Calculated properties

Within DFT-r2SCAN, TlCuPSe$_{3}$ (space group P2$_{1}$/c) is found to have an electrons per atom (filled shells, Se 4p) of 4.5 and a band centre from the valence band top (filled shells, Se 4p) of -2.54 eV.
Within r2SCAN+U, LuVO$_{3}$ perovskite is found to have an electrons per atom (filled shells, O 2p) of 5.0 and a band centre from the valence band top (filled shells, O 2p) of -4.48 eV.
Within DFT-r2SCAN, Rb$_{5}$InPb$_{8}$ (space group R-3m) is found to have an electrons per atom (filled shells, Rb 4p) of 6.0, a band centre from the valence band top (filled shells, Rb 4p) of -12.81 eV, an electrons per atom (filled shells, In 5s) of 1.2, a band centre from the valence band top (filled shells, In 5s) of -5.26 eV, an electrons per atom (filled shells, In 5p) of 1.9 and a band centre from the valence band top (filled shells, In 5p) of -3.21 eV.
Rb$_{2}$Ir$_{3}$NbO$_{12}$ (space group C2) was studied in DFT-r2SCAN, where its electrons per atom (filled shells, O 2p) equals 4.8 and its band centre from the Fermi level (filled shells, O 2p) equals -3.79 eV.
MnIn$_{2}$AlSe$_{6}$ (space group C2/c) was studied in r2SCAN+rVV10, where its electrons per atom (filled shells, Mn 3d) equals 5.3, its band centre from the Fermi level (filled shells, Mn 3d) equals -3.48 eV, its electrons per atom (filled shells, In 5s) equals 1.0, its band centre from the Fermi level (filled shells, In 5s) equals -6.48 eV, its electrons per atom (filled shells, In 5p) equals 1.6 and its electrons per atom (filled shells, Al 3p) equals 1.8.
BaCaGa$_{4}$O$_{8}$ (space group Imm2) was studied in DFT-r2SCAN, where its electrons per atom (filled shells, O 2p) equals 5.1 and its band centre from the valence band top (filled shells, O 2p) equals -1.57 eV.
Ti$_{5}$NbC$_{6}$ (space group C2/m) was studied in DFT-r2SCAN, where its electrons per atom (filled shells, Ti 3d) equals 2.7, its electrons per atom (filled shells, Nb 4d) equals 3.8, its electrons per atom (filled shells, C 2p) equals 3.3 and its band centre from the Fermi level (filled shells, C 2p) equals -3.50 eV.
Within r2SCAN+U, Li$_{4}$CoMnO$_{6}$ (space group C2) is found to have an electrons per atom (filled shells, Co 3d) of 6.9, a band centre from the valence band top (filled shells, Co 3d) of -3.34 eV, an electrons per atom (filled shells, Mn 3d) of 4.8, a band centre from the valence band top (filled shells, Mn 3d) of -3.62 eV, an electrons per atom (filled shells, O 2p) of 5.1 and a band centre from the valence band top (filled shells, O 2p) of -2.49 eV.
Within DFT-r2SCAN, CrRh$_{8}$ (space group I4/mmm) is found to have an electrons per atom (filled shells, Cr 3d) of 4.9, a band centre from the Fermi level (filled shells, Cr 3d) of -2.29 eV, an electrons per atom (filled shells, Rh 4d) of 8.2 and a band centre from the Fermi level (filled shells, Rh 4d) of -3.05 eV.
Within DFT-r2SCAN, Zr$_{2}$Ni$_{2}$InSb (space group I-42d) is found to have an electrons per atom (filled shells, Zr 4d) of 3.1, a band centre from the valence band top (filled shells, Zr 4d) of -1.89 eV, an electrons per atom (filled shells, Ni 3d) of 8.8, a band centre from the valence band top (filled shells, Ni 3d) of -1.93 eV, an electrons per atom (filled shells, In 5s) of 1.2 and a band centre from the valence band top (filled shells, In 5s) of -5.75 eV.
Within DFT-r2SCAN, Sr5Pt2In (space group I4/mcm) is found to have an electrons per atom (filled shells, Pt 5d) of 9.5, a band centre from the Fermi level (filled shells, Pt 5d) of -2.83 eV, an electrons per atom (filled shells, In 5s) of 1.7, a band centre from the Fermi level (filled shells, In 5s) of -5.08 eV, an electrons per atom (filled shells, In 5p) of 3.5 and a band centre from the Fermi level (filled shells, In 5p) of -0.85 eV.
TaNb2Se4S2 (space group Cm) was studied in r2SCAN+rVV10, where its electrons per atom (filled shells, Ta 5d) equals 3.7, its electrons per atom (filled shells, Nb 4d) equals 4.1, its band centre from the Fermi level (filled shells, Nb 4d) equals -2.63 eV, its electrons per atom (filled shells, Se 4p) equals 4.3, its band centre from the Fermi level (filled shells, Se 4p) equals -2.72 eV and its electrons per atom (filled shells, S 3p) equals 4.4.
Ti$_{2}$Co$_{3}$Ge (space group P6$_{3}$/mmc) was studied in DFT-r2SCAN, where its electrons per atom (filled shells, Ti 3d) equals 2.9, its band centre from the Fermi level (filled shells, Ti 3d) equals -2.10 eV, its electrons per atom (filled shells, Co 3d) equals 7.9, its band centre from the Fermi level (filled shells, Co 3d) equals -2.04 eV, its electrons per atom (filled shells, Ge 4s) equals 1.4 and its band centre from the Fermi level (filled shells, Ge 4s) equals -9.99 eV.
Within DFT-r2SCAN, Ag$_{3}$SnAs$_{7}$ (space group P2$_{1}$/m) is found to have an electrons per atom (filled shells, Ag 4d) of 9.8, a band centre from the valence band top (filled shells, Ag 4d) of -4.70 eV, an electrons per atom (filled shells, Sn 5s) of 1.5, a band centre from the valence band top (filled shells, Sn 5s) of -7.63 eV, an electrons per atom (filled shells, Sn 5p) of 2.5 and a band centre from the valence band top (filled shells, Sn 5p) of -3.71 eV.
Within DFT-r2SCAN, ZrTi5Ir6 (space group Immm) is found to have an electrons per atom (filled shells, Zr 4d) of 3.2, a band centre from the Fermi level (filled shells, Zr 4d) of -2.73 eV, an electrons per atom (filled shells, Ti 3d) of 2.8, a band centre from the Fermi level (filled shells, Ti 3d) of -2.70 eV, an electrons per atom (filled shells, Ir 5d) of 8.0 and a band centre from the Fermi level (filled shells, Ir 5d) of -3.43 eV.
Within DFT-r2SCAN, MoPdPt (space group Pmmn) is found to have an electrons per atom (filled shells, Mo 4d) of 5.1, a band centre from the Fermi level (filled shells, Mo 4d) of -2.93 eV, an electrons per atom (filled shells, Pd 4d) of 9.2, a band centre from the Fermi level (filled shells, Pd 4d) of -3.55 eV, an electrons per atom (filled shells, Pt 5d) of 8.8 and a band centre from the Fermi level (filled shells, Pt 5d) of -4.15 eV.